Simulation summary

[r²SCAN+rVV10] FrUZrTe5 (space group Pmma): U 6d projected DOS at the Fermi level (states/eV per U atom) = 0.11, U 5f projected DOS at the Fermi level (states/eV per U atom) = 1.06, Zr 4d projected DOS at the Fermi level (states/eV per Zr atom) = 0.23, Te 5s projected DOS at the Fermi level (states/eV per Te atom) = 0.007, Te 5p projected DOS at the Fermi level (states/eV per Te atom) = 0.21
[r²SCAN+U+rVV10] K4NiBr6 (space group R-3c): Ni–Br nearest-neighbor distance = 2.62 Å, K–Br nearest-neighbor distance = 3.17 Å